Computed values

[HSE06] aluminium nitride, B–Hf complex (B_Al–Hf_Al), charge 0, spin 1/2, about C1 symmetry, nucleus: Al with 4 N at 1.89 to 1.90 Å, 5.33 Å from the atom with the most spin: ²⁷Al quadrupolar coupling constant = 1.46 MHz, asymmetry parameter of the electric-field-gradient (EFG) tensor = 0.42, site spin magnetisation (Voronoi-cell integration) = 0.011 electrons, net s-electron spin within the atom's projector augmented-wave sphere = 0.004 electrons, spin-up minus spin-down p occupation in the atom's PAW sphere = 0.004 electrons
[PBEsol on HSE06 geometries] α-aluminum(III) oxide in R-3c, substitutional vanadium on the Al site, charge 0, spin 1, about C3 symmetry, nucleus: Al with 6 O at 1.85 to 1.99 Å, 2.69 Å from the atom with the most spin: ²⁷Al quadrupolar coupling constant = 2.74 MHz, site spin magnetisation (Voronoi-cell integration) = 0.001 electrons